DFT results

| compound | space group | case | method | remark | result |
|---|---|---|---|---|---|
| C interstitial at the asymmetric 22° (10 -9 -1 7)/(5 -11 6 7) grain boundary in hcp Ru | - | site ranked 63 of 101 by stability with a machine-learned interatomic potential (1 = most stable), 0.84 solute atoms/nm² | RPBE | not checked against measurements | segregation energy from its most stable site in bulk Ru (negative if bound) -0.37 eV |
| wurtzite AlN with Si on an Al site and C on an N site, paired, at the 180° domain wall on (10-10) | - | inversion boundary IDB* with zigzag structure, defect charge state 0, located at (0.333, 0.667, 0) and (-0.333, 0.333, 0) of the paraelectric parent cell, periodic wall area 93 Å² per defect, wall moved without bending | r²SCAN on r²SCAN+rVV10 geometries | not checked against measurements | highest overall climb for the wall to pass the defect (easier direction) 3.416 eV; highest overall climb for the wall to pass the defect (harder direction) 3.470 eV; barrier for the same area of wall without the defect 3.110 eV |
| NbCl<sub>5</sub> adsorbate on NbSi<sub>2</sub>(10-12), Si-terminated | - | - | detailed balance with unit sticking on optB88-vdW//rev-vdW-DF2 | the same calculation in rev-vdW-DF2 missed its lab check on binding energies | log10 of the desorption rate constant in s⁻¹ (200 °C) -6.8; log10 of the desorption rate constant in s⁻¹ (300 °C) -2.4; log10 of the desorption rate constant in s⁻¹ (400 °C) 0.6 |
| alpha-BeO | - | substitutional hafnium on the beryllium site | HSE | a further charge may be stable | highest stable charge 2 e; lowest stable charge -4 e |
| interstitial H at the (101)[010] symmetric tilt grain boundary in θ-CuAl2 | - | 4.34 solute atoms per nm² | r²SCAN + Landauer transport | this method missed its lab check on pure metals' clean boundaries; a lower structure of the clean boundary exists | specific resistance added to the clean boundary's 0.283 fΩ m²; specific resistance 0.953 fΩ m²; mean electron reflection probability 48.2 %; Landauer conductance per area 0.5062 ×10¹⁵ S/m² |
| SiC | P6<sub>3</sub>mc, hexagonal | Bi_Si at a triple Shockley stacking fault (3SSF) of type (5,3) on (0001), 4H, Zhdanov symbol read toward the Si-face, q = +1, referenced to its hexagonal site in bulk on the low-energy side of the polar stacking fault | r²SCAN (VASP) | not checked against measurements; uncertain by about 0.01 eV from the potential step across the fault | site energy (0.9 Å from the fault's middle towards the anion face, in cubic stacking) 0.209 eV; site energy (1.6 Å from the fault's middle towards the cation face, in hexagonal stacking) 0.191 eV; site energy (3.5 Å from the fault's middle towards the anion face, in cubic stacking) 0.133 eV; site energy (4.1 Å from the fault's middle towards the cation face, in cubic stacking) 0.266 eV; site energy (13.5 Å from the fault's middle towards the anion face, in cubic stacking) 0.086 eV |
| bulk SnF4 | I4/mmm | etch reaction SnF4(s) + 2 Hacac(g) → SnF2(acac)2(g) + 2 HF(g) | ωB97M-V//r²SCAN+rVV10 | only r2SCAN+rVV10 has a lab check's verdict | overall reaction energy per atom removed 0.89 eV |
| B4 ZnO | - | fluorine-vacancy pair (F<sub>O</sub>–V<sub>Zn</sub>), spin-1/2 center with charge 0 and roughly C1 symmetry | PBEsol on HSE06 geometries | - | net spin on all the F atoms 0.00 electrons; net spin on all the O atoms 0.86 electrons; net spin on all the Zn atoms 0.14 electrons |